Calculated properties

- Ba2SrZr2SnO9 (Cmmm): PBEsol (remark: doubtful: the cell and its end members may not have kept one structure) enthalpy of mixing ΔH$_{mix}$ from the Cmmm end members Ba$_3$Zr$_2$SnO$_9$ and Sr$_3$Zr$_2$SnO$_9$ 0.977 meV/atom
- SnZr$_2$Sr$_2$BaO$_9$ (Cmmm): rigid-ion Morse (force field) (remark: doubtful: the cell and its end members may not have kept one structure) enthalpy of mixing ΔH$_{mix}$ from the Cmmm end members Ba$_3$Zr$_2$SnO$_9$ and Sr$_3$Zr$_2$SnO$_9$ 1.189 meV/atom